The reaction PHC(CH3)3* → PC(CH3)3* + H* (decomposition of an adsorbed fragment; the group's H moves to a surface Ge atom that is bonded to its site, and its P atom bonds to a surface Ge atom that is bonded to its site) at neighbouring atoms of two dimers in one row (Ge-PHC(CH3)3 and Ge-H) on otherwise bare Ge(001)-(2×1) (2.56 nm² cell) was studied in r2SCAN+rVV10, where its ΔZPE‡ equals -0.09 eV and its ZPE correction to the reaction energy equals -0.03 eV.
Within r2SCAN+rVV10, the reaction O-H* + Si2Cl6 → O-Si(SiCl3)Cl2* + HCl (first ligand exchange; SiCl3 = trichlorosilyl) on hydroxylated α-Al2O3(0001), with 5.1 terminal OH and 5.1 bridging OH per nm² (1.37 nm² cell) is found to have a vibrational zero-point contribution to the energy barrier from the adsorbed state of 0.00 eV, a ZPE contribution to the barrier height measured from the separated reactants of 0.02 eV, a zero-point correction to the adsorption energy of the unreacted molecule of 0.02 eV and a zero-point energy correction to the reaction energy (separated reactants to separated products) of -0.09 eV.
The etch step (*O)SiF3 + CH3F(g) → *OCH3 + SiF4(g) (CH3F breaking the last Si-O back bond; once the site has reacted with 2 HF) on a-SiO2 (4.1 F/nm²) (at the Si that starts bonded to F at 1.56, F at 1.57, F at 1.57 and O at 1.60 Å, whose 1.60 Å bond breaks, 1.45 nm² cell) was studied in r2SCAN+rVV10 (remark: one patch of a glass that a learned potential made; one site of one small amorphous model; the surface is metastable, as it has a lower form), where its zero-point energy term ΔZPE in the reaction barrier from the adsorbed state equals -0.03 eV, its zero-point vibrational energy (ZPVE) contribution to the transition state energy relative to isolated reactants equals 0.00 eV, its ΔZPE for reactant adsorption equals 0.03 eV and its zero-point energy correction to the reaction energy from separated reactants to separated products equals 0.02 eV.
Within r2SCAN+rVV10, the reaction H* + H* → H2(g) (recombinative desorption) at two bonded surface atoms (Ga-H and As-H) on biaxially strained GaAs(110) (−1.5% in plane, otherwise clean) (1.31 nm² cell) is found to have a ΔZPE‡ of -0.08 eV and a ΔZPE of reaction (to separated products) of -0.12 eV.
The etch step (*N)SiF3 + H2O(g) → *NH + SiF3(OH)(g) (H2O breaking the last Si-N back bond; once the site has reacted with 2 HF) on amorphous Si3N4 with 4.3 NH2 and 4.3 NH per nm² (at the Si that starts bonded to F at 1.58, F at 1.58, F at 1.58 and N at 1.67 Å, whose 1.67 Å bond breaks, 1.16 nm² cell) was studied in r2SCAN+rVV10 (remark: one patch of a glass that a learned potential made; one site of one small amorphous model; the surface is metastable, as it has a lower form), where its zero-point energy term ΔZPE in the reaction barrier from the adsorbed state equals -0.08 eV, its zero-point vibrational energy (ZPVE) contribution to the transition state energy relative to isolated reactants equals 0.00 eV and its ΔZPE for reactant adsorption equals 0.08 eV.
Within r2SCAN+rVV10, the reaction O-H* + Sn(iPr)(NMe2)3 → O-Sn(iPr)(NMe2)2* + HNMe2 (first ligand exchange) on β-Ga2O3(010), hydroxylated, terminal OH 5.8 nm⁻², bridging OH 5.8 nm⁻² (1.37 nm² cell) is found to have a ZPE shift of the forward reaction barrier, from the adsorbed state of -0.09 eV, a zero-point vibrational energy (ZPVE) correction to the TS energy, relative to the separated reactants of -0.06 eV, a zero-point correction to E_ads before reaction of 0.03 eV and a zero-point energy correction to the reaction energy from the separated reactants to the separated products of 0.01 eV.
The etch step (*C)2(*CH)CH + H2O(g) → (*C)2CH(OH) + *CH2 (H2O breaking the C-C dimer bond) on diamond(100)-(2×1), with one H on each dimer atom (1.01 nm² cell) was studied in r2SCAN+rVV10 (remark: the saddle may be that of another motion), where its zero-point energy term ΔZPE in the reaction barrier from the adsorbed state equals -0.11 eV and its zero-point vibrational energy (ZPVE) contribution to the transition state energy relative to isolated reactants equals -0.09 eV.
The ligand transfer F* + GaCl3 → Cl* + GaFCl2, which hands Cl to a top Hf atom (originally bonded to 6 F) on (100) surface of HfF4 (1.52 nm² cell) was studied in r2SCAN+rVV10, where its difference in zero-point energy between the transition state and the adsorbed state (TS minus adsorbed) equals -0.01 eV, its ZPE correction to E_TS (referenced to separated reactants) equals 0.03 eV, its ΔZPE of adsorption before reaction equals 0.04 eV and its zero-point energy correction to the reaction energy, from separated reactants to separated products equals 0.00 eV.